Computed values

We ran DFT (PBEsol) on hcp cadmium and found that its electronic DOS in a window of about ±0.4 eV centered on the Fermi energy is 0.241 states/eV per atom.
We ran EAM (force field) on a (11-20)-oriented CoAl₂ surface (P-3m1, No. 164) (t_film = 6.9 Å) and found that its surface energy is 1.32 J/m2.
When a (010)-oriented HfTaNbC₃ surface (Imm2, No. 44) (t_film = 6.7 Å) is calculated with r2SCAN meta-GGA, the surface energy is 1.65 J/m2.
We ran DFT (PBEsol) on a 2D sheet of antimony telluride and found that its theoretical band-gap energy is 0.71 eV.
We ran PBE+D3(BJ) on a substitutional Mg impurity at the Cu site in SnCuO₂ (P4mm, No. 99) (sublattice concentration 1/8) and found that its substitution energy is -3.90 eV.
We ran DFT (PBE) on a neutral Si antisite on the Sn site in SnGeSi₁₄ (P-4m2, No. 115) (64 atoms/cell) and found that its average outward displacement of the defect's nearest neighbors is -0.175 Å and its maximum host-atom displacement Δr_max is 0.175 Å.
We ran HSE06@PBE on a (001)-oriented sodium hexafluorobismuthate surface (Fm-3m, No. 225) (t_film = 13.0 Å) and found that its IP is 11.79 eV.
We ran HSE06 hybrid DFT on a neutral I-site vacancy (next to 3 Mg) in a sheet of CaMg₂I₆ (27 atoms/cell) and found that its E_vac − E_CBM is 3.08 eV.
When Pb substituting for Sb in marcasite-type RuSb2 (Pnnm) (1 in 16) is calculated with DFT (PBE) (remark: doubtful: it includes the strain energy of another functional's geometry), the substitution energy is 1.09 eV.
When a (110)-oriented CsRbPtCl₆ surface (F-43m, No. 216) (t_film = 11.0 Å) is calculated with DFT (PBE), the theoretical minimum vertical band gap is 1.907 eV.
We ran DFT (PBE) on a (11-20)-oriented Co₂PtNi₂ surface (R3m, No. 160) (t_film = 3.9 Å) and found that its work function is 4.26 eV.
When Ga₈Se₇S (P1, No. 1) is calculated with PBE+D3(BJ), the unit-cell edge length a is 3.762 Å, the b is 6.507 Å and the unit cell dimension c is 16.26 Å.
When Hf5Zr3Si8 (C2) is calculated with DFT (PBE), the average bond length from Zr to its 7 closest atoms is 2.779 Å and the average bond length from Hf to its 7 closest atoms is 2.776 Å.
We ran PBE+D3(BJ) on a 2D sheet of indium monosulfide (P-6m2, No. 187) (1-layer) and found that its cleavage energy E_cl is 0.30 J/m2.
When I substituting for S in HfSTe (P3m1) (1 in 9) is calculated with DFT-LDA (remark: doubtful), the electronic DOS in a window of about ±0.4 eV centered on the Fermi energy is 0.240 states/eV per atom.
We ran rev-vdW-DF2 on a (100) film of ZrO2 (about 7 Å thick, with Se for the outermost O) (remark: doubtful) and found that its work function is 4.34 eV.